According to revPBE, Y3InC (Pm-3m, cubic) has a formation energy per atom of -0.60 eV per atom.

At the SevenNet-l3i5 (machine-learned potential) level, SrCd (Pm-3m, cubic) shows a longitudinal wave velocity of the polycrystalline aggregate of 2.926 km s⁻¹, a polycrystalline transverse sound velocity of 1.714 km s⁻¹ and a θD from the mean sound velocity of 174.8 K.

At the DFT-PBEsol level, In4P2AsSb (P-4m2, tetragonal) (under an applied pressure of 4 GPa) shows an average volume per atom of 26.6 Å³/atom.

At the PET-OMat-S (machine-learned potential) level, Mn2NiAuSb2 (R3m, rhombohedral) shows a bulk elastic modulus of 89 GPa.

According to DFT-PBE, ordered Ge1.5Si1.5N4 (C2, monoclinic) ((010)-plane biaxial strain: +1.2%) has an E_strained − E_unstrained of 2.869 meV per atom and a direction-averaged in-plane stress σip (positive for tension) of 3.732 GPa.

According to PBEsol+D4+SOC, Ca4P2O (I4/mmm, tetragonal) has a calculated direct gap Eg,dir of 1.343 eV.

At the DFT-PBE level, ordered Sn0.5Ge0.5S (Pmc2_1, orthorhombic) shows a hole effective mass (harmonic mean over directions) of 0.731 mₑ.

According to DFT-PBE, Cs2CuInBr6 (I4/mmm, tetragonal) ((110)-plane biaxial strain: +1.5%, cell clamped out of plane) has an E_strained − E_unstrained of 1.217 meV per atom and a direction-averaged in-plane stress σip (positive for tension) of 0.420 GPa.

At the DFT-PBE level, HfZrGeSiO8 (I-4) (-1.6% biaxial strain in the (001) plane) shows a strain perpendicular to the (001) plane of 1.536 %.

According to DFT-PBE, CoTi (Pm-3m, cubic) has an average volume per atom of 13.1 Å³/atom.

According to DFT-r2SCAN, ordered Cd0.375Zn0.625S (P3m1, trigonal) has a calculated direct gap Eg,dir of 1.816 eV.

According to DFT (LDA), B2 CoAl (Pm-3m) (+4.5% uniaxial strain along [111]) has an average DOS within approximately ±0.2 eV of the Fermi level of 0.431 states/eV per atom, an avg. Fermi velocity vF of 3.201 10⁵ m/s, an E_strained − E_unstrained of 22.92 meV per atom and a tension-positive uniaxial stress of 13.81 GPa.

At the PET-MAD-S 1.6 (machine-learned potential) level, In2NP (P3m1, trigonal) shows an average volume per atom of 20.3 Å³/atom.

At the PET-OMat-S (machine-learned potential) level, Pd3AgSn (R3m) shows an average volume per atom of 17.7 Å³/atom.

At the DFT (LDA) level, fluorite TiO2 (Fm-3m, cubic) shows an electron effective mass m* of 0.63 mₑ. As measured, TiO2 (anatase, I41/amd) has an electron mass of 1 m_e (approximate).

At the DFT-PBEsol level, LaAgOTe (P3m1, trigonal) shows an average volume per atom of 25.1 Å³/atom.

According to DFT (LDA), ScAlO3 (Cm) (-2.4% uniaxial strain along [100], other dimensions held) (remark: doubtful: the differences between the cells may be largely numerical noise or rounding) has a hole effective mass (harmonic mean over directions) of 1.555 mₑ.

According to DFT-r2SCAN, Al2GaNAs2 (Immm, orthorhombic) (under an applied pressure of 2 GPa) has a calculated Eg of 0.00 eV.

At the PET-OMAD-S (machine-learned potential) level, Ti3Mo3C5 (Cm, monoclinic) shows a modulus of rigidity (Hill average) of 132.4 GPa, a modulus of elasticity (Hill average) of 331.4 GPa, a Hill-averaged Poisson ratio of 0.251, a longitudinal wave velocity of the polycrystalline aggregate of 7.625 km s⁻¹, a polycrystalline transverse sound velocity of 4.395 km s⁻¹ and a θD from the mean sound velocity of 656.8 K.

At the DFT-PBEsol level, an atomically thin sheet of TaWS2Se2 (in-plane uniaxial ε = +1.6%, ⊥ shortest lattice translation, other dimensions kept constant) shows an average DOS within approximately ±0.2 eV of the Fermi level of 0.462 states/eV per atom, an E_strained − E_unstrained of 2.545 meV per atom and a uniaxial stress (tension positive) of 1.854 N/m.

According to SevenNet-0 (machine-learned potential), cubic perovskite SrHfO3 (remark: without LO-TO splitting) has a highest-frequency Γ mode without LO–TO splitting of 553 cm-1.

According to GW (G₀W₀@PBE), Al3P2Sb (Imm2, orthorhombic) has a calculated direct gap Eg,dir of 1.459 eV.

According to Stillinger-Weber (force field), Hg3Se2Te (P3m1, trigonal) (remark: without LO-TO splitting) has a highest-frequency Γ mode without LO–TO splitting of 210 cm-1.

According to DFT-PBE, η-Hf3N2 has an average volume per atom of 14.0 Å³/atom.